Computed values

Cd2ZnS2Se in Imm2, +3% uniaxial strain along [100], other dimensions held | Stillinger-Weber (force field) | strain energy 7.974 meV per atom | uniaxial tensile stress (negative in compression) 3.462 GPa
ordered Mg0.5Zn0.5Se in R3m, rhombohedral, +3% uniaxial strain along [0001], other dimensions held | PBEsol | strain energy 6.195 meV per atom | uniaxial tensile stress (negative in compression) 2.794 GPa
ordered Cd0.25Zn0.75Se in P-43m, cubic, -0.8% biaxial strain in the (001) plane | Stillinger-Weber (force field) | strain energy 0.970 meV per atom | mean in-plane stress σ_∥ (positive = tensile) -0.818 GPa
TiSi3C4 in P-4m2, +1.2% uniaxial strain along [001] | PBEsol | strain energy 1.277 meV per atom | uniaxial tensile stress (negative in compression) 3.235 GPa
ordered BaZr0.5Ti0.5O3 in P4/mmm, tetragonal, +2% uniaxial strain along [110] | LDA | strain energy 4.181 meV per atom | uniaxial tensile stress (negative in compression) 5.237 GPa
Ag9CuIn2Sn4 in Cm, monoclinic, +2% uniaxial strain along [100] | MACE-MPA-0 (machine-learned potential) | strain energy 0.642 meV per atom | uniaxial tensile stress (negative in compression) 0.501 GPa
CoAl in P213, cubic, +1.2% shear strain between [110] and [001] | EAM (force field) | strain energy 0.379 meV per atom | shear component of the stress tensor 0.925 GPa
ordered GaP0.25As0.75 in Pc, monoclinic, +2% biaxial strain in the (010) plane | PET-OMat-S (machine-learned potential) | strain energy 7.972 meV per atom | mean in-plane stress σ_∥ (positive = tensile) 2.663 GPa
wurtzite InN, -2.25% biaxial strain in the (0001) plane, other dimensions held | PET-OMat-S+D3(BJ) (machine-learned potential) | strain energy 15.80 meV per atom | mean in-plane stress σ_∥ (positive = tensile) -7.416 GPa
AgAu2 in Cmcm, orthorhombic, +1% biaxial strain in the (001) plane | PET-MAD-S 1.6 (machine-learned potential) | strain energy 0.892 meV per atom | mean in-plane stress σ_∥ (positive = tensile) 0.764 GPa
ordered Ta1.5Nb0.5O5 in Pm, monoclinic, +4.5% biaxial strain in the (100) plane, other dimensions held | PBEsol | strain energy 87.48 meV per atom | mean in-plane stress σ_∥ (positive = tensile) 20.58 GPa
delta2-MoN, +1% uniaxial strain along [1-100] | MACE-MPA-0 (machine-learned potential) | strain energy 1.570 meV per atom | uniaxial tensile stress (negative in compression) 5.013 GPa